Boltzmann equation in r2SCAN+U, with Ni's mass set to 26 predicts that monoclinic Ni1 O10 P2 Ti2 [P2$_{1}$/c] (temperature: 300, grain: 20, mass of: Ni, mass: 26.0) has a mean width of the phonons, as a share of their frequency, at 300 K by the Boltzmann equation in r2SCAN+U, with one element's mass changed of 1.53 %, a share of the lattice thermal conductivity that is tunnelling between modes at 300 K by the Boltzmann equation in r2SCAN+U, with one element's mass changed of 9.80 %, a share of the heat-carrying phonons' scattering that is by four-phonon collisions at 300 K by the Boltzmann equation in r2SCAN+U, with one element's mass changed of 10.3 % and a free path beyond which half of the heat is carried at 300 K by the Boltzmann equation in r2SCAN+U, with one element's mass changed of 37.7 nm.